We ran r²SCAN on orthorhombic PtVTi$_2$ in Ama2, No. 40 and found that its K$_0$ is 190 GPa.
When a (001)-oriented surface of orthorhombic Ga$_5$CoIr$_6$ in Immm, No. 71 (film thickness 19.1 Å) is calculated with PBEsol, the specific surface energy is 1.52 J m-2.
We ran SOGGA on a neutral La vacancy defect in tetragonal Cu$_4$FeLa$_4$BaO$_{13}$ in P4/m, No. 83 (46-atom cell, μ$_i$ = μ$_i$(pure element)) (remark: doubtful: it includes the strain energy of another functional's geometry) and found that its formation enthalpy is 9.15 eV.
We ran SevenNet-0 (machine-learned potential) on orthorhombic Au$_4$Cd$_4$Ba$_3$ in Immm, No. 71 and found that its volume per atom is 28.4 Å3/atom.
When a (010)-oriented surface of monoclinic CdAg$_2$GeSeTe$_3$ in Cm, No. 8 (film thickness 8.8 Å) is calculated with PBEsol+D3, the ionization potential (IP) is 5.03 eV.
When monoclinic CoVMn$_2$Mo$_2$ in C2/m, No. 12 is calculated with HSE06, the D(E) averaged from about 0.4 eV below to about 0.4 eV above E$_F$ is 0.632 states/eV per atom, the modulus of rigidity (Hill average) is 103.6 GPa, the VRH Young's modulus is 277.7 GPa, the Poisson's ratio (Hill) is 0.340, the longitudinal sound velocity v$_l$ (polycrystalline) is 6.784 km/s and the polycrystalline shear wave velocity is 3.339 km/s.
When Sr substituting for K (14-fold site) in K5PdO2I in P4/mmm (1 in 20) is calculated with r²SCAN, the substitution energy E$_{sub}$ is -0.48 eV.
When Bi on the Sb site (site 1 of 2) in monoclinic Sn$_2$Zn$_2$AsSb$_3$ in C2, No. 5 (1/12 substitution) is calculated with PET-OMat-S (machine-learned potential), the substitution energy E$_{sub}$ is 0.28 eV.
We ran r2SCAN+D3(BJ) on Zn on the Nb site (site 2 of 3) in 4Ha-niobium diselenide (1/12 substitution) and found that its D(E) averaged from about 0.4 eV below to about 0.4 eV above E$_F$ is 0.718 states/eV per atom.
When Ag on the Mg site in cubic ZnCuLaMg in F$\bar{4}$3m, No. 216 (1/8 substitution) is calculated with HSE06, the substitution energy E$_{sub}$ is 0.42 eV.
When a neutral P vacancy defect (site 4 of 4) in trigonal B$_3$P$_2$Sb in P3m1, No. 156 (48-atom cell, μ$_i$ = μ$_i$(pure element)) is calculated with MACE-MPA-0 (machine-learned potential) (remark: doubtful: the cell, or its vacuum, may be too small for this result), the formation enthalpy is 3.13 eV.
When a (0001)-cut slab of aluminum (Al) (ca. 14 Å thick, outermost aluminum exchanged for silver) is calculated with HSE06 (remark: doubtful), the D(E) averaged from about 0.2 eV below to about 0.2 eV above E$_F$ is 0.317 states/eV per atom.